Simulation summary

When VZrCN in #129 is calculated with HSE06, the electronic density of states near the Fermi level (within about 0.2 eV) is 0.305 states/eV per atom. We ran BLYP on BaCo₂GeP in #107 and found that its electronic density of states near the Fermi level (within about 0.2 eV) is 0.552 states/eV per atom. We ran r2SCAN on SrCaMg₄Si₂Sn₂ in #38 (lattice parameters set to SrCaMg₄Ga₂Sn₂ values) and found that its electronic density of states near the Fermi level (within about 0.2 eV) is 0.327 states/eV per atom. When PtCuPTe₂ in #36 is calculated with PBEsol, the electronic density of states near the Fermi level (within about 0.2 eV) is 0.227 states/eV per atom. We ran LDA on Zr₃RhAl₃Sn₂ in #189 and found that its electronic density of states near the Fermi level (within about 0.2 eV) is 0.857 states/eV per atom. We ran r2SCAN+SOC on Cu3Si in I4/mmm and found that its electronic density of states near the Fermi level (within about 0.2 eV) is 0.215 states/eV per atom and its mean Fermi speed is 9.453 10⁵ m/s. When ordered Sn₀.₅Ge₀.₅ in #53 (ε_[010] = +2%, uniaxial) is calculated with BLYP, the electronic density of states near the Fermi level (within about 0.2 eV) is 0.103 states/eV per atom. We ran LAK on Mo₂SnS₆ in #164 (lattice parameters set to Hf₂SnS₆ values) and found that its electronic density of states near the Fermi level (within about 0.2 eV) is 0.450 states/eV per atom, its spin polarization near the Fermi level is 100 % and its largest local spin magnetic moment μ_spin is 1.960 μ_B.